Computed values

Q: What does hybrid DFT (HSE06) give for interstitial O atom in the vicinity of the a-SiO$_2$/a-InGaZnO$_4$ interface (located 4.7 Å from interface 1 within a-InGaZnO$_4$, at q = +2 bonded to 1 Ga + 1 In + 1 O, at q = -2 bonded to 2 Ga + 2 In) (remark: one site in one model; a metastable level; includes a wider rearrangement of the stack; not converged with the cell's size; this method missed its lab check; includes rebonding)?
A: The vertical level above valence band of amorphous InGaZnO4 (charge -1 to -2) is 3.07 eV, the relaxation energy after the vertical transition (charge -1 to -2) is 1.76 eV, the vertical level above valence band of amorphous InGaZnO4 (charge -2 to -1) is 0.20 eV, the relaxation energy after the vertical transition (charge -2 to -1) is 1.11 eV and the mass-weighted displacement ΔQ between the charge states (-1/-2) is 8.0 amu^½ Å.